Calculated properties

ordered Ga0.5Al0.5P [P-4m2], hydrogen in an interstitial position by r²SCAN -> binding energy of a single interstitial H atom -1.88 eV, relaxation volume of one H interstitial 9.2 Å3, change in the cell's net magnetic moment due to a single hydrogen interstitial 0.00 Bohr magnetons
titanium vanadium molybdenum nitride (TiVMoN3) [R3], (21-31) facet by r²SCAN -> γ_surf 3.18 J m⁻²